{"formula": "SrTa2S5O", "sg": "Cm", "xc": "r2SCAN", "ΔE_f [eV atom⁻¹]": -1.72}
{"formula": "Hf3Ru2Fe", "sg": "P4/mmm", "xc": "PBEsol", "ΔE_f [eV atom⁻¹]": -0.61}
{"formula": "Ag2SnTeO6", "sg": "R3", "xc": "PBEsol", "ΔE_f [eV atom⁻¹]": -0.92}
{"formula": "Au4CuIn", "sg": "C2/m", "xc": "HSE06", "ΔE_f [eV atom⁻¹]": -0.11}